DFT results

* Al₃Sc (space group Pm3̄m), L12 structure, in uniaxial strain normal to (110), lateral lattice held: r²SCAN distance between the Al-Sc neighbours that the load stretches most (at 15% tensile strain) 3.320 Å, distance between the Al-Sc neighbours that the load stretches most (at 18% tensile strain) 3.407 Å, distance between the Al-Sc neighbours that the load stretches most (at 21% tensile strain) 3.493 Å